Simulation summary

According to r2SCAN, NaLi2TaO4 (Pmn21) has a net magnetic moment of 0.0 μB/atom.
At the r2SCAN level, monoclinic TlNa5Se4 (C2, #5) shows a net magnetic moment of 0.0 μB/atom.
At the PBE level, cubic CuOs3Ta4 (Im-3m, #229) shows a net magnetic moment of 0.0 μB/atom.
According to r2SCAN, wurtzite-derived Zn2PN3 has a net magnetic moment of 0.0 μB/atom.
At the r2SCAN level, trigonal V4KC2O2 (P-3m1, #164) shows a net magnetic moment of 0.0 μB/atom.
According to PBE, cubic Ni7Li (Fm-3m, #225) has a net magnetic moment of 0.5 μB/atom.
According to r2SCAN+rVV10, CsCl-type RhMn has a net magnetic moment of 2.1 μB/atom.
According to r2SCAN, MoN2 (P63/mmc) has a net magnetic moment of 0.0 μB/atom.
At the r2SCAN+rVV10 level, monoclinic Ca2Li7N (P2/m, #10) shows a net magnetic moment of 0.0 μB/atom.
According to r2SCAN+U, cubic HfMg2O4 (Fd-3m, #227) has a net magnetic moment of 0.0 μB/atom.
At the r2SCAN+rVV10 level, tetragonal InBi2O4Cl (P4/mmm, #123) shows a net magnetic moment of 0.0 μB/atom.
According to PBE, tetragonal CsB3S5 (P-421m, #113) has a net magnetic moment of 0.0 μB/atom.